r²SCAN gives a Ga atom (bonded to 4 O at 1.82 to 1.88 Å) (the 2nd highest in coupling of 3 such) in amorphous InGaZnO4 of low density (4.75 g/cm³) (defect-free, quenched sample 2) (remark: such values missed their lab check; a learned potential made the glass) a ⁷¹Ga NMR quadrupolar coupling parameter C_Q of 12.5 MHz and an asymmetry parameter η of the electric field gradient tensor of 0.45.